1. Pb1 S2 Sn1 (space group Pmmn, No. 59), (010)-oriented surface, 5.8 Å film: hybrid DFT (HSE06) electron affinity 2.7 eV
2. ordered In0.375Ga0.625Se0.5S0.5 (space group Pm, No. 6), two-dimensional structure, 1 layer: r2SCAN+D3(BJ) (remark: doubtful) electron affinity 3.9 eV
3. strontium peroxide (space group Immm, No. 71), (001)-oriented surface, 9.7 Å film: PBEsol+D3(BJ) electron affinity 1.4 eV
4. Br2 Cd1 I2 Pb1 (space group C2/m, No. 12), two-dimensional structure, 1 layer: r2SCAN+rVV10 electron affinity 3.7 eV